Computed values

Formula & Symmetry & Method & First moment of the normalized samarium partial phonon density of states [cm^-1] & First moment of the normalized selenium partial phonon density of states [cm^-1] & First moment of the normalized chlorine partial phonon density of states [cm^-1] & First moment of the normalized oxygen partial phonon density of states [cm^-1] \\
\hline
SmSeO$_{3}$Cl & Pnma, #62 & DFT (r2SCAN) & 134 & 256 & 137 & 420 \\